Calculated properties

r2SCAN+rVV10 gives triclinic C8H8Cl2CuNO2 (P-1, #2) a magnitude of e²qQ/h at the Cu site of 37.2 MHz and a maximum copper nuclear quadrupole resonance (NQR) frequency of 19.9 MHz.